| Formula | Space group | Functional | Remark | Softest optical mode frequency at q = 0 (negative if unstable) [cm-1] |
|---|---|---|---|---|
| MoPt₅Cu₄ | P4/mmm | DFT-PBEsol | - | 44.11 |
| NbCu₂ | Immm | PET-OMat-S (machine-learned potential) | doubtful: it relaxed to a cell whose proportions differ from the given one's by over 8% | 149.2 |
| CoCuAl | Imma | MACE-MPA-0 (machine-learned potential) | - | -111.1 |
| Cs₂SnF₆ | Fm-3m | PET-MAD-S 1.6+D3(BJ) (machine-learned potential) | - | 71.39 |